We ran G0W0@r2SCAN on rhombohedral InGeSe₃ [R3̄] and found that its calculated direct–fundamental quasiparticle gap difference (G₀W₀, electron–hole interaction neglected) is 0.37 eV.
When Y2P4O13 [C2221] is calculated with G0W0@r2SCAN, the calculated direct–fundamental quasiparticle gap difference (G₀W₀, electron–hole interaction neglected) is 0.00 eV.
When Cs2Mo3O10 [C2/c] is calculated with G0W0@r2SCAN, the calculated direct–fundamental quasiparticle gap difference (G₀W₀, electron–hole interaction neglected) is 0.09 eV.
When orthorhombic Rb₇NbAs₄ [Pmn2₁] is calculated with G0W0@r2SCAN, the calculated direct–fundamental quasiparticle gap difference (G₀W₀, electron–hole interaction neglected) is 0.09 eV.
We ran G0W0@r2SCAN on monoclinic LaSnF₇ [P2₁/c] and found that its calculated direct–fundamental quasiparticle gap difference (G₀W₀, electron–hole interaction neglected) is 0.00 eV.
We ran G0W0@r2SCAN on double perovskite barium zinc tungstate and found that its calculated direct–fundamental quasiparticle gap difference (G₀W₀, electron–hole interaction neglected) is 0.06 eV.
We ran G0W0@r2SCAN on tetragonal ZnBeTe₂ [P4̄m2] and found that its calculated direct–fundamental quasiparticle gap difference (G₀W₀, electron–hole interaction neglected) is 0.26 eV.
We ran G0W0@r2SCAN on monoclinic MgB₂O₄ (magnesium metaborate) [C2/c] and found that its calculated direct–fundamental quasiparticle gap difference (G₀W₀, electron–hole interaction neglected) is 0.26 eV.